Computed values

Formula & Symmetry & Theory & Remark & Total magnetic moment per atom [μ_B/atom] \\
\hline
ZnTa$_{2}$C & P6$_{3}$/mmc, no. 194 & DFT (r2SCAN) & - & 0.0 \\
Co3Mn10N13 & R3m & DFT (r2SCAN) & - & 0.0 \\
Al$_{6}$Sr & P4/mmm, no. 123 & DFT (r2SCAN) & - & 0.0 \\
ScLiS$_{2}$ & P3m1, no. 156 & r2SCAN+rVV10 & - & 0.0 \\
PtPd$_{2}$ & Immm, no. 71 & optB86b-vdW & - & 0.0 \\
rock-salt mercury selenide & - & DFT (r2SCAN) & - & 0.0 \\
LiAl3GeSb2 & P3m1 & DFT (r2SCAN) & - & 0.0 \\
Ti$_{2}$OTe$_{2}$ & I4/mmm, no. 139 & r2SCAN+D4 & - & 0.0 \\
copper(II) tantalate & Pbcn, no. 60 & DFT (r2SCAN) & - & 0.0 \\
calciborite (CaB2O4) & Pccn & DFT (r2SCAN) & - & 0.0 \\
AlMg$_{2}$AgS$_{4}$ & Cmmm, no. 65 & r2SCAN+rVV10 & - & 0.0 \\
W$_{8}$MgLa$_{4}$O$_{27}$ & P$\bar{3}$c1, no. 165 & r2SCANh & - & 0.0 \\
SnGe$_{2}$O$_{6}$ & Pbcn, no. 60 & DFT (r2SCAN) & - & 0.0 \\
AlPtMn & P6$_{3}$/mmc, no. 194 & DFT (r2SCAN) & - & 1.3 \\
WIrRhO$_{6}$ & P321, no. 150 & r2SCAN+U & - & 0.0 \\
ZnSr$_{2}$As$_{2}$ & Ibam, no. 72 & r2SCAN+rVV10 & - & 0.0 \\
GaMnO$_{3}$ & Pmma, no. 51 & hybrid DFT (HSE06) & - & 0.0 \\
ZrY$_{3}$O$_{6}$ & R$\bar{3}$, no. 148 & r2SCAN+rVV10 & - & 0.0 \\
CoYC & P4/mmm, no. 123 & DFT (r2SCAN) & - & 0.0 \\
ordered LiIn$_{0.125}$Ga$_{0.875}$Te$_{2}$ & P1, no. 1 & r2SCAN+rVV10 & - & 0.0 \\
Ti3SiB4 & P-6m2 & DFT-PBEsol & - & 0.0 \\
Hf$_{5}$Ca$_{3}$N$_{8}$ & R$\bar{3}$m, no. 166 & DFT (r2SCAN) & - & 0.0 \\
BaCaGa4 & P6/mmm & DFT (r2SCAN) & - & 0.0 \\
Pb5Bi4SnGeTe13 & P1 & DFT (r2SCAN) & - & 0.0 \\
Cs3KFeCrO8 & P3m1 & r2SCAN+U & the magnetic order is undecided & 0.0 \\
HgSrB$_{2}$O$_{5}$ & P$\bar{1}$, no. 2 & DFT (r2SCAN) & - & 0.0 \\
Li3Mo2N4 & P-6m2 & DFT (r2SCAN) & the magnetic order is undecided & 0.0 \\
PbP & Pmma, no. 51 & DFT (r2SCAN) & - & 0.0 \\
PtPdNd$_{2}$O$_{5}$ & P4$_{1}$, no. 76 & DFT (r2SCAN) & 4f moments left out & 0.0 \\
Sn$_{5}$Sb$_{2}$ & R$\bar{3}$m, no. 166 & rev-vdW-DF2 & - & 0.0 \\
RuFeTe₂Se₂ & No. 6 & r2SCAN+rVV10 & - & 0.0 \\
Co2(TeO3)Cl2 & P21/m & r2SCAN+U+rVV10 & - & 0.0 \\